Simulation summary

AlH3 (space group R-3c), at 4.5 GPa by DFT-r2SCAN => lowest optical phonon frequency at Γ (imaginary shown as negative) 327.9 cm^-1
TaIrCo2 (space group P4/mmm), +2.25% shear strain between [110] and [001] by DFT-PBE => lowest optical phonon frequency at Γ (imaginary shown as negative) 122.1 cm^-1
Heusler TiRu₂Al by MACE-MPA-0 (machine-learned potential) => lowest optical phonon frequency at Γ (imaginary shown as negative) 199.7 cm^-1
elpasolite K₂NaFeF₆, at the lattice parameters of Rb₂NaFeF₆ by MACE-MPA-0 (machine-learned potential) => lowest optical phonon frequency at Γ (imaginary shown as negative) -37.28 cm^-1
Mo2S3Te (space group Imm2) by MACE-MPA-0+D3(BJ) (machine-learned potential) => lowest optical phonon frequency at Γ (imaginary shown as negative) 23.54 cm^-1
cubic tungsten trioxide by SevenNet-0 (machine-learned potential) => lowest optical phonon frequency at Γ (imaginary shown as negative) -71.16 cm^-1
hcp yttrium, under uniaxial strain of +1.5% in the [112̄0] direction by BLYP => lowest optical phonon frequency at Γ (imaginary shown as negative) 84.36 cm^-1
CuNi2TeO6 (space group R3) by MACE-MPA-0 (machine-learned potential) => lowest optical phonon frequency at Γ (imaginary shown as negative) 113.7 cm^-1
Al5Co2MnPtNi (space group Pm) by SevenNet-l3i5 (machine-learned potential) => lowest optical phonon frequency at Γ (imaginary shown as negative) 81.42 cm^-1
C₃Si (space group P4̄m2), +2% biaxial strain parallel to (001) by DFT-PBEsol => lowest optical phonon frequency at Γ (imaginary shown as negative) 467.8 cm^-1, average ε∞ 7.183
Ge₃Si (space group R3m) by DFT (LDA) => lowest optical phonon frequency at Γ (imaginary shown as negative) 66.32 cm^-1
zinc-blende gallium arsenide (space group F4̄3m), -0.75% biaxial strain parallel to (110) by GFN1-xTB (tight binding) => lowest optical phonon frequency at Γ (imaginary shown as negative) 214.1 cm^-1
AgCu₅Sn₂ (space group Pm) by SevenNet-0 (machine-learned potential) => lowest optical phonon frequency at Γ (imaginary shown as negative) 59.23 cm^-1
SnSi₃Ge₄ (space group P4̄3m), -1% biaxial strain parallel to (001) by DFT-PBE => lowest optical phonon frequency at Γ (imaginary shown as negative) 69.71 cm^-1
MgB₂F₈ (space group P3̄m1) by PBE+D3(BJ) => lowest optical phonon frequency at Γ (imaginary shown as negative) 27.02 cm^-1, average ε∞ 1.799, directionally averaged long-wavelength refractive index 1.341, birefringence n∥ − n⊥ relative to the optic axis 0.000
CaCuO₂ (space group P4/mmm) by vdW-DF-cx => lowest optical phonon frequency at Γ (imaginary shown as negative) 115.6 cm^-1